Computed values

PBEsol at r2SCAN's lattice gives an Y–C defect pair (YZr–CO) in HfZrO4 (hafnium zirconate) [Pc] (polar orthorhombic phase, alternating Hf and Zr (001) planes, -1 charge state, 4-fold coordinated O site, C1 symmetry) a bond length C-O (at the defect) of 1.556 Å. r2SCAN+rVV10 gives a C atom (bonded to O and Mo; one of 5 alike) of intact adsorbed Mo(CO)6 on hydroxyl-covered wurtzite-type ZnO(0001) bearing 5.6 bridge-bonded OH groups per square nanometer (0.92 nm⁻² coverage) (remark: the slab has an unscreened polarization field; a bond of the surface opens) a bond length C-O of 1.15 Å, a bond length C-Mo of 2.05 Å and a height above the adsorbate-free surface's top heavy atom of 3.4 Å. r2SCAN+rVV10 predicts that a C atom (bonded to O, and to O and Hf of the surface) of intact adsorbed CO on clean (001) face of HfO2 in the monoclinic phase (0.95 nm⁻² coverage) (remark: the surface is metastable, as it has a lower form; a bond of the surface opens) has a bond length C-O of 1.27 Å, a bond length C-O (to the surface) of 1.32 Å, a bond length C-Hf (to the surface) of 2.23 Å and a height above the adsorbate-free surface's top heavy atom of 0.1 Å. r2SCAN+rVV10 predicts that a C atom (in C5HF6O2; bonded to O and 2 C; one of 2 alike) of reacted hexafluoroacetylacetone (enol) (split into C5HF6O2 (on Y) and H (on O)) on hydroxylated (111) surface of bixbyite-type Y2O3 with a bridging OH coverage of 3.1 nm⁻² (0.52 nm⁻² coverage) (remark: other products may be lower) has a bond length C-O of 1.24 Å, a shortest bond length C-C of 1.40 Å, a longest bond length C-C of 1.54 Å and a height above the adsorbate-free surface's top heavy atom of 1.8 Å. r2SCAN+rVV10 gives a C atom (in a molecule with no bond to the surface; bonded to O and Co; one of 6 alike) of intact adsorbed dicobalt hexacarbonyl tert-butylacetylene on hydroxylated α-Al2O3(0001), with 15.3 bridging OH per nm² (coverage 0.73 per nm²) a bond length C-O of 1.14 Å, a bond length C-Co of 1.79 Å and a height above the adsorbate-free surface's top heavy atom of 3.3 Å. RPBE at r2SCAN's lattice predicts that a C–Be defect pair (CO–BeGa) in beta-gallia [C2/m] (charge +1, at a 4-fold site of Ga, 4-fold site of Ga and a 3-fold site of O, C1 symmetry) has a bond length C-O (at the defect) of 1.279 Å and a mean distance from Be to 2 O neighbours (for the defect's Be) of 1.532 Å. r2SCAN+rVV10 predicts that a C atom (in C3HCoNO4; bonded to O and Co; one of 3 alike) of reacted Co(CO)3(NO) (turned into C3HCoNO4 (with H from the slab, on Si)) on Si(100)(2×1) with 0.5 ML OH and 0.5 ML H paired on each dimer, with OH confined to one side of the row (0.85 nm⁻² coverage) (remark: the surface is metastable, as it has a lower form; other products may be lower) has a bond length C-O of 1.14 Å, a bond length C-Co of 1.77 Å and a height above the adsorbate-free surface's top heavy atom of 2.3 Å. r2SCAN+rVV10 predicts that a C atom (bonded to O and Co, and to Ru of the surface; one of 2 alike) of intact adsorbed dicobalt hexacarbonyl tert-butylacetylene on bare (110) face of RuAl (1.00 nm⁻² coverage) (remark: partly dissociated, with a bond stretched by over 18%; at best metastable, as a reacted form is lower) has a bond length C-O of 1.20 Å, a bond length C-Co of 1.90 Å, a bond length C-Ru (to the surface) of 1.98 Å and a height above the adsorbate-free surface's top heavy atom of 1.8 Å. r2SCAN+rVV10 predicts that a C atom (bonded to O and Co, and to O of the surface) of intact adsorbed dicobalt hexacarbonyl tert-butylacetylene on bare monoclinic ZrO2(-111) (coverage 0.75 per nm²) (remark: at best metastable, as a reacted form is lower) has a bond length C-O of 1.27 Å, a bond length C-Co of 1.92 Å, a bond length C-O (to the surface) of 1.32 Å and a height above the adsorbate-free surface's top heavy atom of 1.3 Å.